Simulation summary

PET-OMat-S (machine-learned potential) run on GeCu in P63/mmc finished: enthalpy of formation = 0.07 eV atom⁻¹
hybrid DFT (HSE06) run on Sc2SnN3 in Immm finished: density of electronic states g(E) within roughly 0.2 eV on either side of the Fermi level = 0.145 states/eV per atom, Voigt–Reuss–Hill shear modulus = 100.3 GPa, Young's modulus E in the Hill approximation = 253.3 GPa, VRH Poisson's ratio = 0.263, polycrystalline longitudinal sound velocity = 7.409 km s⁻¹, polycrystalline transverse sound velocity = 4.203 km s⁻¹
PET-MAD-S 1.6 (machine-learned potential) run on Ti2VCu in P42/mmc, on the lattice of Ti2VAu (remark: without LO-TO splitting) finished: top zone-centre optical mode = 292 cm⁻¹
r2SCAN+rVV10 run on InBr2I in C2/m finished: me* = 0.41 mₑ